Calculated properties

AuAlTe2 (space group I-42d) was studied in DFT-LDA, where its θD from elastic constants equals 178.8 K. Mo3C2 (space group Cmcm) was studied in r2SCAN meta-GGA, where its density of states within about 0.2 eV of the Fermi energy equals 0.398 states/eV per atom. Within DFT (PBEsol), YLi2Ga2 (space group I4/mmm) is found to have a mean atomic volume of 18.1 Å3/atom. Within r²SCAN+D3(BJ)-ATM, C4H20Cl6Ir2O6 (space group P-1) (under biaxial strain of +1.6% in the (001) plane) is found to have an energy relative to the unstrained structure of 0.366 meV per atom and an average in-plane stress (tensile positive) of 0.345 GPa. Within PET-OMat-S (machine-learned potential), Sn6GeSi5 (space group P3m1) is found to have a mean atomic volume of 28.2 Å3/atom. Zr3TiAs4 (space group P3m1) (external pressure of 7.5 GPa) was studied in HSE06 hybrid DFT, where its mean atomic volume equals 18.4 Å3/atom. Within GW (G0W0@HSE06), Hf2Ni2GaBi (space group P-4m2) is found to have a theoretical smallest valence-to-conduction band gap at the same k-point of 0.728 eV. Within r2SCAN meta-GGA, 1T-PtS2 (space group P-3m1) ([11-20], [0001] shear strain component = +4.5%) (remark: doubtful) is found to have an orientationally averaged effective hole mass (harmonic average) of 0.529 mₑ. Within DSH, Pb2MgZnS4 (space group Pm) (on the lattice of Pb2MgZnSe4) (remark: doubtful: a control may not isolate what it is meant to, or may not be quite as described) is found to have a theoretical smallest valence-to-conduction band gap at the same k-point of 3.539 eV. MgTaO3 (space group Cmcm) was studied in DFT (PBEsol), where its ΔEf equals -2.59 eV/atom. Cr2GaC MAX phase (space group P63/mmc) (-3% biaxial strain in the (0001) plane) was studied in DFT (PBEsol), where its mean atomic volume equals 10.3 Å3/atom. Sr4Rh3P (space group Pmm2) was studied in HSE06 hybrid DFT (remark: without LO-TO splitting), where its ω_max(Γ) equals 330 cm^-1. Fe4NiGa2 (space group R-3m) (under biaxial strain of +0.75% in the (0001) plane) was studied in r2SCAN meta-GGA, where its magnetic moment equals 1.45 Bohr magnetons per atom. Within DFT (PBEsol), K2BaPtO4 (space group I-4m2) is found to have a mean atomic volume of 17.0 Å3/atom. Cr5Au3 (space group P4/mmm) was studied in PBEsol+SOC (remark: doubtful: the run may have ended in a false, metastable or unconverged electronic or spin state), where its magnetic moment equals 0.38 Bohr magnetons per atom. Within SevenNet-l3i5 (machine-learned potential), In3Ga3N3PAs2 (space group P1) (external pressure of 1.5 GPa) is found to have a mean atomic volume of 18.5 Å3/atom.